Calculated properties

r²SCAN gives V_O defect in the interface region of a-HfO2 on a-In2O3 (at a depth of 4.2 Å in amorphous In2O3 from interface 2, 4-fold coordinated by In) (remark: one site in one model; one charge is only metastable; the defect moves or rebonds away from this site; not converged with the cell's size; a lower structure may be missing; the same calculation in HSE06 missed its lab check) a thermodynamic transition level ε(+2/0) relative to the valence band maximum of amorphous In2O3 of 2.73 eV.